First-principles data

When Co2Pt6Cu5Ni3 (C2) is calculated with EAM (force field), the elastic Debye temperature is 277.6 K. We ran DFT (PBEsol) on AuAlS2 (R-3m, #166) and found that its elastic Debye temperature is 276.9 K.